Computed values

a fit to the RPA's screening (on r²SCAN's bands) predicts that TlOCN (Ima2) has a range-separation parameter μ of 1.25 Å⁻¹.
DFT-r2SCAN gives the (10-11) surface of Co3Sn6RuTe6 (R-3) (slab: large) a r²SCAN ΔE_ads(F) of -0.78 eV.
DFT-r2SCAN predicts that Rh5AgSn2 intermetallic (Cmmm, no. 65) has a cell volume per atom of 15.5 Å³ per atom.
DFT-HSE06 gives Na3Y4AgSe4S4 (C2/m) a calculated SOC-corrected band gap of 2.55 eV.
DFT-r2SCAN predicts that a (20-21) slab of TiS (titanium sulfide) (P-6m2, no. 187) has a γ_surf of 1.71 J/m^2.
DFT-r2SCAN predicts that Mo2LaSbO9 (C2/c, no. 15) has a bulk modulus B of 42 GPa.
DFT-r2SCAN gives the (0001) surface of Ta3B4As (P-6m2) an Ead (intact H2O, r2SCAN) of -0.80 eV.
DFT-r2SCAN gives Cu4YSrBaO8 (Amm2, no. 38) a theoretical density of 5.90 g/cm^3, a formation energy with respect to competing phases of 12 meV per atom, a crystal binding energy relative to isolated atoms of 4.98 eV atom⁻¹ and a Fermi-level density of states of 0.16 per eV per atom.
DFT-r2SCAN gives CrMnBaCsN4 (Pbcm, no. 57) a max. atomic moment of 0.86 Bohr magnetons and a magnetic polarization J of 0.00 T.
DFT-r2SCAN predicts that Cs2TiO3 (Cmcm) has a theoretical density of 5.06 g/cm^3, a formation energy with respect to competing phases of 17 meV per atom and a crystal binding energy relative to isolated atoms of 5.03 eV atom⁻¹.
HSE06+D3 predicts that RbMgAs (rubidium magnesium arsenide) (P4/nmm, no. 129) has a formation energy of -0.82 eV atom⁻¹.
DFT-r2SCAN predicts that HfScBaAsSe3 (Pnma, no. 62) has a formation energy of -1.79 eV atom⁻¹.
DFT-r2SCAN predicts that WMn4Ni8Hg8 intermetallic (P4/m, no. 83) has a theoretical density of 11.43 g/cm^3, a formation energy with respect to competing phases of 268 meV per atom, a crystal binding energy relative to isolated atoms of 2.81 eV atom⁻¹ and a Fermi-level density of states of 0.36 per eV per atom.
DFT-r2SCAN predicts that Lu5Cu4Zr10N20 (lutetium copper zirconium nitride) (C2/m, no. 12) (remark: the magnetic order is undecided) has a net magnetic moment μ of 0.01 μB per atom.
r²SCAN+rVV10 predicts that CaPb2O2Br2 (Pnma) has a formation energy of -1.78 eV atom⁻¹.
DFT-r2SCAN gives Nb2MoCN2 (Pmm2) a cell volume per atom of 10.7 Å³ per atom.